Relaxed structures from a DFT study of As on Si's site next to Se on Si's site in Si (Fd-3m)

They can include metastable forms and reference structures, such as a clean host or a free molecule. Learned potentials proposed many of the starting structures, and made any amorphous part.

A periodic cell (AsSeSi254, charge +1), relaxed in HSE06:
256
Lattice="-10.8781 10.8781 10.8781 10.8781 -10.8781 10.8781 10.8781 10.8781 -10.8781" pbc="T T T"
Si 10.878 10.875 -10.875
Si 9.517 9.516 -9.517
Si 8.16 10.875 -8.156
Si 6.802 9.518 -6.794
Si 12.235 9.516 -6.802
Si 5.437 5.442 -5.435
Si 8.163 8.156 -5.434
Si 13.594 8.155 -5.445
Si 5.443 10.878 -5.435
Si 10.879 10.875 -5.439
Si 8.159 13.594 -5.433
Si 4.08 4.099 -4.06
Si 9.516 4.079 -4.079
Si 6.8 6.8 -4.077
Si 12.239 6.794 -4.085
Si 4.081 9.519 -4.078
Si 9.525 9.518 -4.073
Si 6.804 12.235 -4.073
Si 13.592 5.384 -2.774
Si 5.437 2.724 -2.716
Si 8.159 5.44 -2.719
Si 2.721 5.451 -2.707
Si 5.44 8.16 -2.718
Si 10.886 8.153 -2.71
Si 2.722 10.881 -2.721
Si 8.166 10.877 -2.71
Si 5.441 13.602 -2.724
Si 4.081 1.362 -1.357
Si 20.394 1.354 -1.355
Si 1.365 4.082 -1.355
Si 6.8 4.082 -1.358
Si 12.239 4.073 -1.364
Si 17.682 4.066 -1.365
Si 14.971 6.721 -1.438
Si 4.082 6.806 -1.352
Si 9.517 6.803 -1.356
Si 1.365 9.521 -1.36
Si 6.799 9.52 -1.358
Si 4.08 12.242 -1.363
Si 1.357 20.395 -1.357
Si 13.535 8.022 -0.136
Si 5.44 0.002 0.001
Si 16.314 -0.001 0.003
Si 2.722 2.719 0.003
Si 8.163 2.724 -0.002
Si 13.594 2.713 -0.003
Si 19.039 2.71 0.003
Si 0.009 5.437 0.003
Si 5.44 5.441 0.002
Si 10.886 5.448 -0.005
Si 16.322 5.419 -0.004
Si 2.721 8.161 0.003
Si 8.155 8.161 0.003
Si 0.006 10.882 -0.003
Si 5.438 10.881 -0.002
Si 2.72 13.602 -0.004
Si 2.717 19.035 0.001
Si 9.517 -1.359 1.358
Si 1.371 1.348 1.359
Si 6.802 1.364 1.359
Si 12.235 1.357 1.358
Si 17.677 1.355 1.362
Si -1.325 4.044 1.353
Si 4.081 4.08 1.361
Si 9.525 4.086 1.36
Si 14.962 4.065 1.355
Si 1.365 6.798 1.362
Si 6.799 6.8 1.362
Si 12.233 6.805 1.397
Si -1.345 9.513 1.355
Si 4.081 9.517 1.359
Si 9.508 9.524 1.365
Si 1.362 12.24 1.358
Si 6.796 12.24 1.358
Si 4.078 14.958 1.358
Si 1.355 17.674 1.359
Si 5.436 -2.717 2.718
Si 10.878 -2.716 2.717
Si 16.319 -2.719 2.722
Si 2.726 -0.006 2.72
Si 8.16 0.002 2.717
Si 13.604 0 2.713
Si 0.02 2.699 2.724
Si 5.443 2.723 2.719
Si 10.878 2.72 2.717
Si 16.32 2.713 2.723
Si -2.665 5.384 2.725
Si 2.722 5.438 2.722
Si 8.166 5.449 2.718
Si 13.601 5.421 2.716
Si 0.006 8.155 2.723
Si 5.438 8.157 2.722
Si 10.881 8.197 2.737
Si -2.702 10.874 2.716
Si 2.719 10.872 2.713
Si 8.15 10.884 2.726
Si -0.001 13.597 2.717
Si 5.436 13.597 2.717
Si 2.717 16.316 2.717
Si -0.004 19.032 2.719
Si 9.515 -4.075 4.074
Si 14.959 -4.076 4.082
Si 6.799 -1.357 4.074
Si 12.249 -1.361 4.068
Si -1.36 1.358 4.081
Si 4.081 1.362 4.077
Si 9.519 1.361 4.077
Si 14.959 1.357 4.082
Si -4.075 4.073 4.078
Si 1.362 4.079 4.081
Si 6.804 4.086 4.077
Si 12.234 4.076 4.083
Si -1.354 6.794 4.078
Si 4.08 6.795 4.084
Si 9.525 6.81 4.083
Si 14.92 6.805 4.084
Si 1.362 9.516 4.082
Si 6.796 9.517 4.082
Si -4.086 9.556 4.084
Si -1.357 12.242 4.083
Si 4.08 12.226 4.068
Si 9.496 12.251 4.092
Si 1.358 14.957 4.077
Si 6.794 14.96 4.074
Si -1.366 17.671 4.077
Si 4.076 17.676 4.074
Si 10.868 -5.423 5.449
Si 8.161 -2.716 5.43
Si 13.6 -2.716 5.439
Si 5.442 0.004 5.433
Si 10.899 0.004 5.419
Si 2.722 2.719 5.44
Si 8.159 2.725 5.436
Si 13.6 2.72 5.439
Si 0.003 5.438 5.445
Si 5.441 5.435 5.444
Si 10.878 5.443 5.439
Si -2.729 8.153 5.431
Si 2.72 8.154 5.443
Si 8.155 8.16 5.443
Si -0.001 10.875 5.439
Si 5.436 10.875 5.439
Si -2.724 13.597 5.439
Si 2.715 13.577 5.419
Si 8.142 13.607 5.449
Si -0.006 16.316 5.436
Si 5.436 16.315 5.43
Si 10.837 10.906 5.48
Si 9.515 -6.796 6.802
Si 6.804 -4.085 6.786
Si 12.243 -4.075 6.802
Si 4.084 -1.365 6.784
Si 9.553 -1.367 6.764
Si 1.356 1.364 6.796
Si 6.803 1.359 6.793
Si 12.24 1.361 6.799
Si -1.36 4.079 6.801
Si 4.079 4.072 6.805
Si 9.518 4.081 6.799
Si 14.957 4.086 6.792
Si -4.084 6.803 6.8
Si 1.362 6.793 6.805
Si 6.797 6.797 6.801
Si 12.234 6.81 6.792
Si -6.804 9.524 6.809
Si -1.366 9.518 6.792
Si 4.078 9.516 6.8
Si 9.498 9.517 6.819
Si -4.091 12.242 6.792
Si 1.358 12.236 6.799
Si 6.794 12.232 6.802
Si 4.086 14.923 6.764
Si 5.443 -2.724 8.138
Si 2.723 -0.004 8.14
Si 8.213 0.006 8.104
Si 10.868 -8.149 8.175
Si 8.157 -5.438 8.16
Si 10.887 -2.716 8.157
Si 0 2.719 8.163
Si 5.444 2.711 8.168
Si 10.881 2.725 8.158
Si -2.721 5.44 8.158
Si 2.72 5.431 8.168
Si 8.158 5.438 8.159
Si 13.599 5.449 8.151
Si -5.442 8.161 8.162
Si -0.005 8.156 8.155
Si 5.437 8.157 8.16
Si 10.874 8.16 8.162
Si -8.165 10.884 8.167
Si -2.729 10.877 8.151
Si 2.717 10.875 8.157
Si 8.146 10.877 8.171
Si -0.006 13.594 8.158
Si 5.436 13.588 8.156
Si 6.877 -1.374 9.44
Si 9.531 -4.085 9.513
Si 1.355 -1.322 9.525
Si -1.354 1.364 9.53
Si 4.042 1.364 9.525
Si 9.524 1.359 9.514
Si -4.081 4.082 9.517
Si 1.355 4.073 9.53
Si 6.794 4.081 9.523
Si 12.24 4.086 9.513
Si -6.801 6.8 9.518
Si -1.363 6.8 9.517
Si 4.077 6.798 9.52
Si 9.516 6.797 9.52
Si -4.081 9.52 9.518
Si 1.355 9.518 9.515
Si 6.791 9.516 9.526
Si -1.366 12.235 9.513
Si 4.076 12.233 9.518
Si 5.575 0.063 10.742
Si 8.179 -2.724 10.874
Si 0.003 0.017 10.916
Si -2.723 2.724 10.88
Si 2.702 2.716 10.916
Si 8.149 2.711 10.873
Si -5.441 5.441 10.877
Si -0.004 5.442 10.88
Si 5.436 5.442 10.881
Si 10.873 5.435 10.876
Si -2.721 8.16 10.877
Si 2.717 8.159 10.877
Si 8.157 8.157 10.88
Si -0.004 10.878 10.874
Se 4.591 -1.872 11.726
Si 6.877 -4.158 12.224
Si -1.38 4.099 12.237
Si 4.074 4.089 12.243
Si 9.512 4.072 12.238
Si -4.087 6.806 12.235
Si 1.357 6.802 12.236
Si 6.797 6.798 12.24
Si -6.798 9.517 12.236
Si 4.08 9.516 12.237
Si 1.316 1.403 12.303
Si 6.792 1.364 12.276
As 2.728 -0.008 13.589
Si 5.401 2.716 13.615
Si -0.041 2.761 13.626
Si 2.713 5.447 13.604
Si 8.149 5.431 13.597
Si -2.732 5.451 13.596
Si 5.575 -2.856 13.661
Si 1.316 -1.295 15.001
Si 4.014 1.403 15.001
Si 1.347 4.102 14.97
Si 6.787 4.073 14.962
Si 5.444 -5.43 16.309
Si 2.702 -2.682 16.314
Si 5.401 0.017 16.314
Si 2.691 2.761 16.359
Si 1.347 1.372 17.699

A periodic cell (AsSeSi254, charge +1), relaxed in DD-r2SCAN (8.5% exact exchange):
256
Lattice="-10.8755 10.8755 10.8755 10.8755 -10.8755 10.8755 10.8755 10.8755 -10.8755" pbc="T T T"
Si 10.875 10.872 -10.871
Si 9.514 9.514 -9.514
Si 8.157 10.873 -8.153
Si 6.8 9.516 -6.792
Si 12.231 9.514 -6.799
Si 9.516 12.233 -6.795
Si 5.435 5.441 -5.433
Si 8.16 8.155 -5.432
Si 13.59 8.154 -5.443
Si 5.441 10.875 -5.433
Si 10.875 10.873 -5.436
Si 8.157 13.591 -5.432
Si 4.078 4.102 -4.054
Si 9.513 4.078 -4.078
Si 6.798 6.799 -4.075
Si 12.235 6.793 -4.083
Si 4.08 9.518 -4.077
Si 9.522 9.517 -4.07
Si 6.801 12.233 -4.071
Si 13.587 5.384 -2.772
Si 5.435 2.723 -2.715
Si 8.156 5.439 -2.717
Si 2.719 5.453 -2.703
Si 5.438 8.159 -2.716
Si 10.883 8.152 -2.708
Si 2.721 10.879 -2.72
Si 8.164 10.875 -2.708
Si 5.438 13.6 -2.723
Si 4.079 1.362 -1.356
Si 20.388 1.354 -1.354
Si 1.364 4.081 -1.354
Si 6.798 4.081 -1.357
Si 12.235 4.073 -1.363
Si 17.678 4.063 -1.366
Si 14.972 6.717 -1.439
Si 9.514 6.802 -1.355
Si 1.363 9.519 -1.359
Si 6.796 9.518 -1.357
Si 4.078 12.24 -1.362
Si 1.356 20.39 -1.356
Si 4.08 6.807 -1.35
Si 13.541 8.018 -0.138
Si 5.438 0.003 0.001
Si 16.308 -0.001 0.005
Si 2.721 2.719 0.004
Si 8.16 2.724 -0.001
Si 13.59 2.713 -0.002
Si 19.034 2.709 0.004
Si 0.009 5.435 0.004
Si 5.438 5.44 0.003
Si 10.883 5.448 -0.005
Si 16.319 5.414 -0.006
Si 2.719 8.161 0.005
Si 8.153 8.16 0.004
Si 0.005 10.879 -0.002
Si 5.436 10.878 -0.001
Si 2.718 13.599 -0.004
Si 2.715 19.031 0.001
Si 4.078 -1.36 1.358
Si 9.514 -1.358 1.358
Si 14.953 -1.361 1.36
Si 1.37 1.348 1.36
Si 6.8 1.364 1.359
Si 12.231 1.357 1.358
Si 17.672 1.354 1.363
Si -1.326 4.044 1.354
Si 4.08 4.08 1.362
Si 9.522 4.086 1.36
Si 14.957 4.064 1.355
Si 1.363 6.797 1.363
Si 6.796 6.799 1.362
Si 12.233 6.806 1.394
Si -1.346 9.512 1.355
Si 4.079 9.516 1.36
Si 9.505 9.522 1.366
Si 1.361 12.238 1.358
Si 6.793 12.237 1.358
Si 4.076 14.955 1.358
Si 1.353 17.669 1.359
Si 5.432 -2.715 2.718
Si 10.875 -2.715 2.716
Si 16.314 -2.718 2.722
Si 2.723 -0.006 2.72
Si 8.157 0.003 2.716
Si 13.599 0.001 2.714
Si 0.019 2.699 2.724
Si 5.441 2.723 2.719
Si 10.875 2.72 2.717
Si 16.315 2.713 2.723
Si -2.666 5.384 2.725
Si 2.721 5.437 2.722
Si 8.164 5.448 2.719
Si 13.598 5.421 2.715
Si 0.005 8.154 2.723
Si 5.436 8.155 2.722
Si 10.879 8.195 2.735
Si -2.703 10.871 2.715
Si 2.717 10.87 2.714
Si 8.147 10.882 2.726
Si -0.002 13.594 2.717
Si 5.433 13.594 2.716
Si 2.715 16.312 2.716
Si -0.005 19.028 2.719
Si 9.512 -4.073 4.073
Si 14.954 -4.075 4.081
Si 6.796 -1.356 4.074
Si 12.245 -1.36 4.068
Si 4.079 1.362 4.076
Si 9.516 1.361 4.077
Si 14.955 1.357 4.081
Si -4.075 4.073 4.078
Si 1.36 4.078 4.081
Si 6.801 4.085 4.077
Si 12.23 4.076 4.082
Si -1.355 6.793 4.078
Si 4.078 6.794 4.084
Si 9.522 6.809 4.083
Si 14.919 6.806 4.079
Si 1.361 9.514 4.082
Si 6.793 9.514 4.081
Si -1.359 12.239 4.082
Si 4.078 12.224 4.068
Si 9.492 12.248 4.092
Si 1.357 14.953 4.077
Si 6.791 14.957 4.073
Si -1.367 17.668 4.077
Si 4.074 17.673 4.074
Si 10.865 -5.421 5.448
Si 8.158 -2.715 5.429
Si 13.597 -2.715 5.438
Si 5.44 0.004 5.432
Si 10.895 0.005 5.418
Si 2.72 2.718 5.439
Si 8.157 2.725 5.435
Si 13.596 2.72 5.438
Si 0.002 5.437 5.444
Si 5.438 5.433 5.444
Si 10.875 5.443 5.438
Si -2.73 8.152 5.429
Si 2.718 8.152 5.443
Si 8.152 8.159 5.443
Si -0.002 10.873 5.438
Si 5.433 10.872 5.438
Si -2.725 13.594 5.438
Si 2.713 13.574 5.418
Si 8.139 13.604 5.448
Si -0.007 16.312 5.435
Si 5.433 16.311 5.429
Si 10.828 10.904 5.485
Si 9.512 -6.794 6.801
Si 6.803 -4.085 6.782
Si 12.24 -4.073 6.8
Si 4.082 -1.364 6.783
Si 9.549 -1.366 6.764
Si 1.355 1.363 6.796
Si 6.801 1.359 6.792
Si 12.236 1.361 6.797
Si -1.361 4.078 6.8
Si 4.077 4.071 6.805
Si 9.515 4.081 6.798
Si 14.952 4.086 6.79
Si -4.084 6.802 6.799
Si 1.36 6.792 6.804
Si 6.794 6.796 6.8
Si 12.23 6.809 6.791
Si -6.804 9.522 6.807
Si -1.368 9.517 6.79
Si 4.076 9.514 6.799
Si 9.491 9.516 6.822
Si -4.091 12.239 6.791
Si 1.357 12.233 6.797
Si 6.791 12.229 6.8
Si 4.083 14.92 6.764
Si 5.443 -2.725 8.133
Si 2.722 -0.004 8.141
Si 8.21 0.006 8.103
Si 13.594 5.448 8.149
Si -2.73 10.875 8.149
Si 10.865 -8.147 8.174
Si 8.155 -5.437 8.158
Si 10.884 -2.715 8.155
Si -0.001 2.719 8.162
Si 5.442 2.71 8.167
Si 10.878 2.725 8.156
Si -2.721 5.439 8.156
Si 2.718 5.43 8.167
Si 8.155 5.437 8.158
Si -5.442 8.16 8.16
Si -0.007 8.155 8.153
Si 5.435 8.156 8.159
Si 10.87 8.159 8.16
Si -8.164 10.882 8.166
Si 2.715 10.873 8.156
Si 8.14 10.875 8.173
Si -0.007 13.591 8.156
Si 5.433 13.585 8.155
Si 6.876 -1.378 9.437
Si 9.53 -4.085 9.51
Si 1.358 -1.325 9.525
Si -1.353 1.363 9.529
Si 4.043 1.36 9.525
Si 9.52 1.359 9.512
Si -4.081 4.081 9.515
Si 1.355 4.071 9.529
Si 6.792 4.08 9.521
Si 12.236 4.085 9.511
Si -6.8 6.799 9.516
Si -1.363 6.799 9.515
Si 4.075 6.797 9.518
Si 9.512 6.796 9.519
Si -4.081 9.518 9.516
Si 1.353 9.516 9.513
Si 6.787 9.513 9.526
Si -1.367 12.233 9.511
Si 4.074 12.23 9.516
Si 5.576 0.052 10.737
Si 8.18 -2.725 10.87
Si 0.004 0.016 10.914
Si -2.723 2.723 10.878
Si 2.702 2.714 10.914
Si 8.145 2.71 10.871
Si -5.441 5.44 10.875
Si -0.006 5.441 10.878
Si 5.434 5.441 10.879
Si 10.869 5.433 10.874
Si -2.722 8.159 10.875
Si 2.715 8.158 10.874
Si 8.154 8.156 10.878
Si -0.005 10.875 10.872
Se 4.533 -1.816 11.779
Si 6.876 -4.158 12.217
Si -1.384 4.102 12.235
Si 4.071 4.088 12.241
Si 9.508 4.071 12.236
Si -4.089 6.807 12.233
Si 1.356 6.8 12.234
Si 6.795 6.797 12.238
Si 1.307 1.411 12.3
Si 6.787 1.36 12.27
Si 5.576 -2.858 13.647
As 2.698 0.02 13.615
Si 5.398 2.714 13.611
Si -0.048 2.765 13.623
Si 2.711 5.446 13.601
Si 8.145 5.43 13.595
Si -2.735 5.453 13.594
Si 1.306 -1.295 15.006
Si 6.787 -1.325 14.955
Si 4.013 1.411 15.006
Si 1.345 4.102 14.968
Si 6.784 4.071 14.958
Si 5.442 -5.427 16.305
Si 2.702 -2.681 16.309
Si 5.398 0.016 16.309
Si 2.69 2.766 16.36
Si 1.345 1.373 17.697

A periodic cell (AsSeSi254, charge +1), relaxed in r2SCAN:
256
Lattice="-10.8885 10.8885 10.8885 10.8885 -10.8885 10.8885 10.8885 10.8885 -10.8885" pbc="T T T"
Si 10.887 10.885 -10.884
Si 9.525 9.525 -9.525
Si 8.167 10.886 -8.163
Si 6.807 9.527 -6.8
Si 12.246 9.526 -6.807
Si 9.527 12.248 -6.803
Si 6.809 14.966 -6.805
Si 5.441 5.448 -5.439
Si 8.169 8.165 -5.438
Si 13.606 8.163 -5.45
Si 5.447 10.888 -5.439
Si 10.888 10.886 -5.443
Si 8.166 13.607 -5.438
Si 4.082 4.106 -4.059
Si 9.524 4.083 -4.083
Si 6.805 6.807 -4.08
Si 12.249 6.801 -4.088
Si 4.084 9.529 -4.081
Si 9.533 9.528 -4.076
Si 6.809 12.248 -4.076
Si 13.603 5.391 -2.775
Si 5.441 2.727 -2.718
Si 8.166 5.445 -2.721
Si 2.722 5.459 -2.706
Si 5.444 8.169 -2.719
Si 10.895 8.161 -2.712
Si 2.724 10.892 -2.723
Si 8.173 10.888 -2.712
Si 5.445 13.616 -2.726
Si 4.084 1.364 -1.357
Si 20.412 1.356 -1.355
Si 1.366 4.086 -1.355
Si 6.805 4.086 -1.359
Si 12.249 4.078 -1.365
Si 17.699 4.068 -1.367
Si 14.989 6.726 -1.44
Si 4.085 6.815 -1.351
Si 9.525 6.81 -1.356
Si 1.365 9.53 -1.361
Si 6.804 9.53 -1.359
Si 4.083 12.255 -1.364
Si 1.358 20.414 -1.357
Si 13.553 8.026 -0.14
Si 5.445 0.003 0.002
Si 16.327 -0.001 0.005
Si 2.724 2.722 0.004
Si 8.169 2.728 -0.001
Si 13.606 2.716 -0.002
Si 19.057 2.713 0.004
Si 0.009 5.442 0.004
Si 5.444 5.446 0.003
Si 16.338 5.42 -0.006
Si 10.895 5.454 -0.005
Si 2.722 8.171 0.005
Si 8.162 8.169 0.004
Si 0.005 10.892 -0.002
Si 5.442 10.891 -0.001
Si 2.721 13.615 -0.004
Si 2.718 19.053 0.002
Si 4.082 -1.361 1.36
Si 9.525 -1.359 1.359
Si 14.971 -1.363 1.361
Si 1.371 1.35 1.361
Si 6.807 1.366 1.361
Si 12.246 1.359 1.36
Si 17.693 1.356 1.365
Si -1.328 4.049 1.355
Si 4.084 4.084 1.363
Si 9.533 4.09 1.362
Si 14.975 4.069 1.357
Si 1.365 6.805 1.365
Si 6.804 6.807 1.364
Si 12.246 6.813 1.396
Si -1.348 9.523 1.357
Si 4.084 9.527 1.361
Si 9.517 9.533 1.367
Si 1.363 12.252 1.36
Si 6.801 12.252 1.36
Si 4.081 14.973 1.359
Si 1.355 17.691 1.361
Si 5.439 -2.718 2.722
Si 10.887 -2.719 2.72
Si 16.333 -2.721 2.725
Si 2.727 -0.005 2.723
Si 8.167 0.003 2.72
Si 13.615 0.001 2.717
Si 0.019 2.702 2.727
Si 5.447 2.726 2.722
Si 10.888 2.723 2.72
Si 16.335 2.716 2.726
Si -2.669 5.391 2.729
Si 2.724 5.443 2.726
Si 13.614 5.428 2.718
Si 8.173 5.454 2.722
Si 0.005 8.163 2.726
Si 5.442 8.165 2.725
Si 10.891 8.204 2.739
Si -2.707 10.884 2.718
Si 2.72 10.883 2.717
Si 8.157 10.895 2.729
Si -0.002 13.61 2.72
Si 5.44 13.611 2.72
Si 2.718 16.332 2.72
Si -0.005 19.051 2.722
Si 9.524 -4.078 4.078
Si 14.972 -4.08 4.086
Si 6.805 -1.358 4.079
Si 12.26 -1.361 4.073
Si 4.084 1.364 4.081
Si 9.527 1.363 4.082
Si 14.972 1.359 4.086
Si 1.362 4.083 4.086
Si 6.809 4.09 4.082
Si 12.245 4.081 4.087
Si -1.357 6.801 4.083
Si 4.083 6.802 4.089
Si 9.533 6.817 4.088
Si 14.936 6.813 4.086
Si 1.363 9.526 4.086
Si 6.801 9.526 4.086
Si 4.082 12.238 4.073
Si -1.36 12.253 4.087
Si 9.504 12.263 4.097
Si 1.358 14.971 4.082
Si 6.799 14.974 4.078
Si -1.369 17.689 4.082
Si 4.079 17.694 4.079
Si 8.168 -2.718 5.435
Si 13.613 -2.719 5.445
Si 5.446 0.004 5.439
Si 10.907 0.005 5.425
Si 2.723 2.721 5.446
Si 8.166 2.728 5.442
Si 13.612 2.723 5.444
Si 10.888 5.449 5.445
Si -2.733 8.161 5.437
Si 2.721 8.162 5.449
Si 8.162 8.169 5.449
Si -0.002 10.886 5.444
Si 5.44 10.885 5.445
Si -2.728 13.61 5.445
Si 2.716 13.591 5.425
Si -0.007 16.332 5.442
Si 5.439 16.33 5.435
Si 10.878 -5.428 5.454
Si 0.002 5.443 5.451
Si 5.445 5.44 5.45
Si 10.842 10.916 5.49
Si 8.149 13.62 5.454
Si 9.523 -6.802 6.809
Si 6.811 -4.09 6.791
Si 12.254 -4.078 6.808
Si 4.087 -1.366 6.792
Si 9.56 -1.367 6.772
Si 1.356 1.365 6.804
Si 6.809 1.36 6.8
Si 12.25 1.363 6.805
Si -1.362 4.083 6.808
Si 4.082 4.076 6.813
Si 9.526 4.086 6.806
Si 14.97 4.09 6.799
Si -4.088 6.81 6.808
Si 1.362 6.8 6.812
Si 6.802 6.804 6.809
Si 12.244 6.817 6.799
Si -6.812 9.533 6.816
Si -1.369 9.528 6.799
Si 4.081 9.525 6.807
Si 9.503 9.527 6.829
Si 1.358 12.248 6.805
Si 6.799 12.244 6.808
Si -4.096 12.254 6.799
Si 4.088 14.938 6.772
Si 5.449 -2.728 8.143
Si 8.219 0.006 8.113
Si 10.878 -8.157 8.183
Si 8.164 -5.443 8.168
Si 10.897 -2.718 8.164
Si 2.725 -0.004 8.151
Si -0.001 2.722 8.172
Si 5.449 2.714 8.176
Si 10.891 2.728 8.166
Si -2.724 5.445 8.167
Si 2.721 5.437 8.177
Si 8.164 5.444 8.168
Si 13.61 5.454 8.159
Si -5.448 8.169 8.17
Si -0.006 8.165 8.163
Si 5.441 8.165 8.169
Si 10.883 8.169 8.17
Si -8.174 10.895 8.175
Si -2.733 10.888 8.159
Si 2.718 10.886 8.166
Si 8.15 10.888 8.182
Si -0.007 13.607 8.166
Si 5.439 13.601 8.164
Si 6.884 -1.379 9.449
Si 9.542 -4.09 9.521
Si 1.358 -1.327 9.536
Si -1.355 1.365 9.54
Si 4.048 1.363 9.536
Si 9.532 1.36 9.524
Si -4.086 4.086 9.527
Si 1.356 4.076 9.54
Si 6.8 4.085 9.532
Si 12.25 4.09 9.523
Si -6.809 6.807 9.528
Si -1.365 6.807 9.527
Si 4.08 6.805 9.53
Si 9.524 6.804 9.53
Si -4.086 9.53 9.528
Si 1.355 9.527 9.525
Si 6.795 9.525 9.537
Si -1.369 12.248 9.523
Si 4.079 12.245 9.528
Si 5.583 0.057 10.749
Si 8.189 -2.728 10.883
Si 0.003 0.016 10.927
Si -2.726 2.727 10.891
Si 2.705 2.718 10.927
Si 8.156 2.714 10.883
Si -5.447 5.446 10.888
Si -0.006 5.448 10.891
Si 5.44 5.447 10.892
Si 10.882 5.44 10.887
Si -2.725 8.169 10.888
Si 2.718 8.167 10.888
Si 8.163 8.165 10.891
Si -0.005 10.888 10.885
Se 4.544 -1.823 11.788
Si 6.884 -4.163 12.232
Si -1.385 4.106 12.25
Si -4.093 6.815 12.248
Si 1.358 6.809 12.248
Si 1.309 1.412 12.312
Si 6.796 1.363 12.284
Si 4.076 4.093 12.256
Si 9.519 4.076 12.251
Si 6.803 6.805 12.252
As 2.707 0.014 13.625
Si 5.406 2.718 13.627
Si -0.047 2.768 13.639
Si 8.155 5.437 13.611
Si -2.738 5.459 13.61
Si 2.715 5.453 13.618
Si 5.583 -2.862 13.668
Si 1.309 -1.299 15.023
Si 6.796 -1.327 14.974
Si 4.02 1.412 15.023
Si 1.347 4.106 14.985
Si 6.793 4.076 14.976
Si 5.449 -5.435 16.325
Si 2.705 -2.684 16.329
Si 5.406 0.016 16.329
Si 2.694 2.768 16.379
Si 1.347 1.374 17.717
